PBEsol run on LiNbO3-type magnesium metasilicate, [0001] axis strained uniaxially by +1.5% finished: E_strained − E_unstrained = 1.979 meV per atom, axial stress under uniaxial loading (tensile positive) = 4.833 GPa
PBE0@PBE run on GaAl5P3As3 [Cm], on the lattice of InAl5P3As3 finished: calculated electronic band gap = 2.83 eV
PBEsol run on GaInS2, free-standing 2D crystal (remark: doubtful) finished: harmonic average of the effective mass of holes over crystal directions = 4.849 m_0
optB88-vdW run on Al6AsP2Sb3 [Cm], +0.8% uniaxial strain along [001] (remark: doubtful: it includes the strain energy of another functional's geometry) finished: E_strained − E_unstrained = 0.501 meV per atom
B3PW91 run on AsCd2I [P3m1, no. 156] finished: calculated electronic band gap = 0.83 eV
r²SCAN+D3(BJ) run on Pt4S3Se5 [P3m1, no. 156], -2.4% (0001) biaxial strain finished: calculated minimum direct energy gap = 0.900 eV
GLLB-SC run on SiGe [C2/m], +0.75% biaxial strain in the (100) plane finished: harmonic average of the effective mass of holes over crystal directions = 0.143 m_0
r²SCAN+D3(BJ) run on MoS4Ti [P-6m2, no. 187] finished: average volume per atom = 18.4 Å3/atom